Simulation summary

We ran r2SCAN+rVV10 on Rb3UNp2Se6 [C2/m, no. 12] and found that its mean Bader basin volume (Rb) is 28.6 Å³, its mean Bader basin volume (U) is 22.9 Å³, its mean Bader basin volume (Np) is 22.6 Å³ and its mean Bader basin volume (Se) is 38.3 Å³.

We ran r2SCAN on RbAcGeO4 [P2_1/m, no. 11] and found that its electrons per atom (filled shells, Rb 4p) is 5.9, its band centre from the valence band top (filled shells, Rb 4p) is -9.09 eV, its electrons per atom (filled shells, Ac 6d) is 1.1, its band centre from the valence band top (filled shells, Ac 6d) is -2.00 eV, its electrons per atom (filled shells, Ac 5f) is 0.4 and its band centre from the valence band top (filled shells, Ac 5f) is -1.71 eV.

When C30H22N2 [P-1, no. 2] is calculated with r2SCAN+rVV10, the formation energy is 0.04 eV/atom.

When BaAgBr3 [C2/m] is calculated with r2SCAN+SOC, the valence spin splitting is 0.00 meV, the valence spin splitting coefficient α is 0.00 eV Å, the conduction spin splitting is 0.00 meV and the conduction spin splitting coefficient α is 0.00 eV Å.

When Sc4IrPd2Ag [R-3m, no. 166] is calculated with r2SCAN, the bulk modulus is 121 GPa.

We ran r2SCAN+SOC on Fr2RbScCl6 [Fm-3m, no. 225] and found that its valence spin splitting is 0.00 meV, its valence spin splitting coefficient α is 0.00 eV Å, its conduction spin splitting is 0.00 meV and its conduction spin splitting coefficient α is 0.00 eV Å.

When C2H9MnNO7P2 [Cc, no. 9] is calculated with r2SCAN+U+rVV10 shifted to the HSE06 gap, the refractive index at 589 nm (along b) is 1.65, the refractive index at 589 nm (nearly perpendicular to the bc plane) is 1.66 and the refractive index at 589 nm (at 7° from c) is 1.67.

When LaNbSi3 [P6_3/mmc, no. 194] is calculated with r2SCAN, the nearest neighbours (Si–Si) is 2.41 Å, the nearest neighbours (Nb–Si) is 2.64 Å and the nearest neighbours (La–Si) is 3.14 Å.